Calculated properties

At the detailed balance with unit sticking on r2SCAN+rVV10//rev-vdW-DF2 level, CH3CH2CH3* on ScSi(010) (Sc/Si termination, cell with c < a < b) (remark: the same calculation in rev-vdW-DF2 missed its lab check on binding energies; the program warned about an electronic state) shows a log10(k_des/s⁻¹) at 200 °C of 10.7, a log10(k_des/s⁻¹) at 300 °C of 11.6 and a log10(k_des/s⁻¹) at 400 °C of 12.2.
At the r2SCAN-D4//ωB97X-D3(BJ) level, the gas-phase reaction e + ZrF3Cl → ZrF2Cl + F⁺ + 2e (remark: not checked against measurements) shows a thermochemical threshold at 0 K of 24.17 eV.